Calculated properties

At the PBEsol, with HSE06's band energies level, K₅LiO₂S (P4/mmm, no. 123) shows an in-plane hole mobility (ab plane of a tetragonal, trigonal or hexagonal crystal) of 1 cm²/Vs and a relative contribution of acoustic modes to the resistivity of holes, to the nearest 5% of 0.0 %.